First-principles data

non-crystalline In-Zn oxide of metal composition In:Zn = 1:1, O atom (bonded to 3 In; 3.15 Å from the defect) at an O vacancy holding two H (charge 0; as two H on metals; the missing O was bonded to 4 In; nearest metals In at 2.1 Å, In at 2.1 Å, In at 2.3 Å, In at 2.5 Å and In at 3.5 Å)
functional: DFT (r2SCAN)
remark: not checked against measurements; a learned potential made the glass; includes a lasting rearrangement of the glass; with the core hole its sign may differ
initial-state oxygen 1s core-electron binding energy minus its mean value in the film without defects: -0.63 eV
initial-state O 1s core-level binding energy shift relative to the same atom in the defect-free structure: -0.39 eV